Rh6SiAsP (space group I4mm, tetragonal), (001) surface | PET-MAD | MLIP molecular adsorption energy of N2 (MLIP-relaxed structures) -0.73 eV
MAB phase Mo2AlB2 (space group Cmmm), (010) surface | PET-MAD | MLIP molecular adsorption energy of N2 (MLIP-relaxed structures) -0.73 eV